Within r²SCAN+rVV10, the reaction GeH4(g) + H* → GeH3* + H2(g) (exchange with a surface group; the molecule's Ge atom gives one of its own H atoms to the leaving group, and takes the surface's) at a surface Si atom at a step's edge on stepped H-covered Si(001)-(2×1) with SB steps of the nonrebonded type (surface supercell of 4.73 nm²) (remark: the saddle covers only part of the step) is found to have a change in activation energy on including ZPE, with the adsorbed state as the initial state of -0.12 eV and a zero-point correction to E_TS, with the separated reactants as the zero of energy of -0.09 eV. Within r²SCAN+rVV10, the etch step *RhCl + *Cl → RhCl2(g) (the Rh is an adatom, and takes Cl from the terrace) on Cl-covered Rh(111) (6.0 Cl atoms per nm² on the terrace) (cell area 0.99 nm²) (remark: other bonds change too; r2SCAN+rVV10's magnetism here may be an artefact) is found to have a zero-point energy (ZPE) contribution to the barrier height, relative to the path's starting point of -0.02 eV. The etch step (*O)3Si(OSi(CH3)3) + HF(g) → (*O)3SiF + Si(CH3)3(OH)(g) (HF replacing OSi(CH3)3) on a-SiO2 with 2.1 OSiMe3/nm² and 2.1 OH/nm² (Si site with initial Si-O bond lengths of 1.59, 1.61, 1.65 and 1.65 Å, cleavage of the 1.59 Å bond, 1.45 nm² surface cell) was studied in r²SCAN+rVV10 (remark: one patch of a glass that a learned potential made; one site of one small amorphous model), where its ΔE_ZPE, adsorbed reactant to TS equals -0.07 eV, its ZPE correction to E_TS (referenced to the separated reactants) equals 0.02 eV, its ΔE_ZPE of adsorption into the pre-reaction state equals 0.09 eV and its ZPE correction to the reaction energy (separated reactants → separated products) equals 0.02 eV. The reaction Si2H6(g) → Si2H5* + H* (dissociative adsorption) at the two atoms of one dimer (bare Si and bare Si) on clean silicon (001) 2×1 surface with one carbon atom in the nearest like top-layer site not bonded to the site (surface supercell of 2.36 nm²) was studied in r²SCAN+rVV10, where its change in activation energy on including ZPE, with the adsorbed state as the initial state equals -0.01 eV, its zero-point correction to E_TS, with the separated reactants as the zero of energy equals 0.01 eV, its ZPE(adsorbed state before reaction) − ZPE(separated reactants) equals 0.02 eV and its zero-point energy correction to the reaction energy from the separated reactants to the product equals 0.04 eV. Within r²SCAN+rVV10, the reaction O-TiCl3* + H2O → O-TiCl2(OH)* + HCl (co-reactant's ligand exchange; following O-H* + TiCl4 → O-TiCl3* + HCl; the grafted Ti is bonded to one O and one OH of the surface) on anatase TiO2(001) with a terminal hydroxyl coverage of 4.7 OH/nm² (surface supercell of 1.28 nm²) is found to have a change in activation energy on including ZPE, with the adsorbed state as the initial state of -0.03 eV, a zero-point correction to E_TS, with the separated reactants as the zero of energy of 0.07 eV and a ZPE(adsorbed state before reaction) − ZPE(separated reactants) of 0.10 eV. Within r²SCAN+rVV10, the reaction MoO2Cl* → MoO2* + Cl* (further dissociation; following MoO2Cl2 → MoO2Cl* + Cl*; the grafted Mo is bonded to three Ge of the surface) on clean Ge(100)-p(2×2) with buckled dimers (surface supercell of 1.28 nm²) is found to have an E_ZPE(TS) − E_ZPE(initial state) of -0.01 eV and a zero-point correction to ΔE_rxn of 0.00 eV. Within r²SCAN+rVV10, the reaction N-H* + SiMe3(NHSiMe3) → N-SiMe2(NHSiMe3)* + CH4 (first ligand exchange) on β-Si3N4(0001) surface with 6.0 NH2/nm² and 6.0 NH/nm² (simulation cell of area 1.50 nm²) is found to have a change in zero-point energy from the adsorbed initial state to the transition state of -0.07 eV, a ΔZPE‡ relative to the separated reactants of -0.04 eV, a change in zero-point energy upon adsorption, before any reaction of 0.03 eV and a ZPE correction to the reaction energy from separated reactants to separated products of -0.02 eV. Within r²SCAN+rVV10, the ligand transfer F* + AlCl2(CH3) → Cl* + AlFCl(CH3), which hands Cl to a top Zr atom (originally bonded to 6 F) on β-ZrF4(100) surface (cell area 1.54 nm²) is found to have a ZPE(TS) − ZPE(adsorbed state) of -0.01 eV, a ZPE(TS) − ZPE(separated reactants) of 0.06 eV, a ZPE correction to E_ads before reaction of 0.07 eV and a ZPE correction to the reaction energy (separated reactants → separated products) of 0.00 eV. The reaction H2O(g) + H* → OH* + H2(g) (exchange with a surface group; the molecule's H atom bonds to the surface group's H atom, and the rest of the molecule stays on the surface) at a surface Ga atom on otherwise clean GaN(11-20) (simulation cell of area 1.14 nm²) was studied in r²SCAN+rVV10, where its change in zero-point energy from the adsorbed initial state to the transition state equals -0.12 eV, its ΔZPE‡ relative to the separated reactants equals -0.01 eV, its change in zero-point energy upon adsorption, before any reaction equals 0.11 eV and its ZPE correction to the reaction energy from separated reactants to separated products equals -0.11 eV. Within r²SCAN+rVV10, the etch step *Al + *OH + HBr(g) → *Al-Br + H2O(g) (HBr turning OH into H2O) on (10-10) surface of AlN with one OH bonded to each outermost aluminum atom and one H to each outermost nitrogen atom (in-plane cell area of 0.93 nm²) (remark: the saddle covers only a later part of the step; the surface is metastable, as it has a lower form) is found to have a zero-point correction to the activation barrier (from the start of the path) of 0.02 eV and a ZPE correction to E_TS (referenced to the separated reactants) of 0.15 eV. The reaction BH3(g) → BH2* + H* (dissociative adsorption; BH2 goes to the Sn atom and H to the Si atom) at the two atoms of one dimer (bare Si and bare Sn) on clean Si(001)-2×1 (2.36 nm² cell) was studied in r²SCAN+rVV10, where its change in activation energy on including ZPE, with the adsorbed state as the initial state equals -0.06 eV, its zero-point correction to E_TS, with the separated reactants as the zero of energy equals 0.04 eV, its ZPE(adsorbed state before reaction) − ZPE(separated reactants) equals 0.10 eV and its zero-point energy correction to the reaction energy from the separated reactants to the product equals 0.07 eV. The reaction SiHCl3(g) → SiHCl2* + Cl* (dissociative adsorption; SiHCl2 goes to the Si atom and Cl to the Sb atom) at the two atoms of one dimer (bare Si and bare Sb) on otherwise H-covered Si(001)-2×1 (2.36 nm² cell) was studied in r²SCAN+rVV10 (remark: other bonds change too; the surface rearranged as it relaxed), where its zero-point-energy correction to the energy barrier from the initial state of the path equals -0.04 eV, its zero-point correction to E_TS, with the separated reactants as the zero of energy equals -0.04 eV and its zero-point energy correction to the reaction energy from the separated reactants to the product equals 0.00 eV. Within r²SCAN+rVV10, the reaction NH3(g) → NH2* + H* (dissociative adsorption; NH2 goes to the Ga atom and H to the N atom) at two bonded surface atoms (bare Ga and bare N) on clean GaN(10-10) surface with one substitutional aluminum atom at the nearest like top-layer site not directly bonded to the reacting site (surface supercell of 1.32 nm²) (remark: the adsorbed state is at another site) is found to have a change in activation energy on including ZPE, with the adsorbed state as the initial state of -0.15 eV and a ZPE(adsorbed state before reaction) − ZPE(separated reactants) of 0.12 eV. The reaction O-H* + O-Hf(C5H5)(NMe2)2* → (O)2Hf(C5H5)(NMe2)* + HNMe2 (later ligand exchange; following O-H* + HfCp(NMe2)3 → O-Hf(C5H5)(NMe2)2* + HNMe2; the grafted Hf is bonded to two O and one OH of the surface) on hydroxylated (001) surface of monoclinic ZrO2, bearing 7.5 bridging OH groups per square nanometre (surface supercell of 1.07 nm²) was studied in r²SCAN+rVV10, where its E_ZPE(TS) − E_ZPE(initial state) equals -0.11 eV and its difference in zero-point energy between the separated products and the reactant state (products minus reactant) equals -0.03 eV. Within r²SCAN+rVV10, the reaction Ge2H6(g) → Ge2H5* + H* (dissociative adsorption) at the two atoms of one dimer (bare Ge and bare Ge) on otherwise hydrogen-terminated Si(001) 2x1 surface (surface supercell of 2.36 nm²) is found to have a change in activation energy on including ZPE, with the adsorbed state as the initial state of -0.04 eV, a zero-point correction to E_TS, with the separated reactants as the zero of energy of -0.02 eV, a ZPE(adsorbed state before reaction) − ZPE(separated reactants) of 0.01 eV and a zero-point energy correction to the reaction energy from the separated reactants to the product of 0.04 eV. Within r²SCAN+rVV10, the reaction MoCl5 → MoCl4* + Cl* (dissociative adsorption) on clean (0001) surface of Ru (surface supercell of 1.01 nm²) is found to have a change in activation energy on including ZPE, with the adsorbed state as the initial state of -0.02 eV, a zero-point correction to E_TS, with the separated reactants as the zero of energy of 0.01 eV and a ZPE(adsorbed state before reaction) − ZPE(separated reactants) of 0.03 eV. The reaction (O)2AlEt* + H2O → (O)2Al(OH)* + C2H6 (co-reactant's ligand exchange; following O-H* + AlEt3 → O-AlEt2* + C2H6 and then O-H* + O-AlEt2* → (O)2AlEt* + C2H6; the grafted Al is bonded to one Al, two O and one OH of the surface) on hydroxyl-terminated α-Al2O3(0001), 15.3 bridging OH per nm² (surface supercell of 1.37 nm²) was studied in r²SCAN+rVV10 (remark: the saddle covers only a later part of the step), where its change in activation energy on including ZPE, with the adsorbed state as the initial state equals -0.10 eV and its zero-point correction to E_TS, with the separated reactants as the zero of energy equals -0.01 eV. The reaction OMe* + H* → MeOH (ligand's removal by adsorbed hydrogen; following MeOH → OMe* + H*) on clean (111) surface of Ir (surface supercell of 1.02 nm²) was studied in r²SCAN+rVV10, where its zero-point-energy correction to the energy barrier from the initial state of the path equals -0.05 eV and its difference in zero-point energy between the separated products and the reactant state (products minus reactant) equals 0.14 eV. Within r²SCAN+rVV10, the etch step *PtF5 + *F → PtF6(g) (the Pt is an adatom, and takes F from the terrace) on F-covered Pt(111) (8.4 F atoms per nm² on the terrace) (cell area 1.07 nm²) (remark: its electronic state is in doubt) is found to have a zero-point energy (ZPE) contribution to the barrier height, relative to the path's starting point of 0.00 eV. Within r²SCAN+rVV10, the etch step CCl4(g) → CCl3 (near the surface, with no covalent bond to it) + Cl (on 1 Al) (CCl4 breaking its C-Cl bond) on clean Al(111) slab (cell area 1.10 nm²) is found to have a ZPE(TS) − ZPE(adsorbed state) of -0.03 eV, a ZPE(TS) − ZPE(separated reactants) of -0.02 eV and a ZPE correction to E_ads before reaction of 0 eV. Within r²SCAN+rVV10, the reaction S-H* + HfCl4 → S-HfCl3* + HCl (first ligand exchange) on zinc-blende ZnS(110), with one H2S for each top Zn, a third of them split into SH and H (surface supercell of 1.22 nm²) is found to have a change in activation energy on including ZPE, with the adsorbed state as the initial state of -0.04 eV, a zero-point correction to E_TS, with the separated reactants as the zero of energy of -0.02 eV, a ZPE(adsorbed state before reaction) − ZPE(separated reactants) of 0.03 eV and a ZPE correction to the reaction energy, separated reactants → separated products of -0.05 eV. Within r²SCAN+rVV10, the reaction H2(g) + CH3* → H* + CH4(g) (exchange with a surface group; the molecule's H atom bonds to the surface group's C atom, and the rest of the molecule stays on the surface) at a surface Ga atom on otherwise clean GaAs(001)-c(4×4)α (a neighbouring As bears H, the dimer is the middle one of its block, 1.28 nm² cell) is found to have a change in activation energy on including ZPE, with the adsorbed state as the initial state of 0.02 eV, a zero-point correction to E_TS, with the separated reactants as the zero of energy of 0.07 eV, a ZPE(adsorbed state before reaction) − ZPE(separated reactants) of 0.05 eV and a ZPE correction to the reaction energy, separated reactants → separated products of 0.15 eV. Within r²SCAN+rVV10, the reaction SiMe3(NMe2) → SiMe3* + NMe2* (dissociative adsorption) on adsorbate-free (10-10) surface of wurtzite-type ZnO (surface supercell of 1.34 nm²) is found to have a change in activation energy on including ZPE, with the adsorbed state as the initial state of -0.03 eV, a zero-point correction to E_TS, with the separated reactants as the zero of energy of -0.03 eV and a ZPE(adsorbed state before reaction) − ZPE(separated reactants) of 0.00 eV. Within r²SCAN+rVV10, the reaction Sn (adatom) + Ge (top layer) → Sn (top layer) + Ge (adatom) (an adatom's exchange into the top layer) on clean Ge-terminated Si(001)-(2×1) (surface supercell of 2.36 nm²) (remark: its electronic state is in doubt) is found to have an E_ZPE(TS) − E_ZPE(initial state) of -0.02 eV.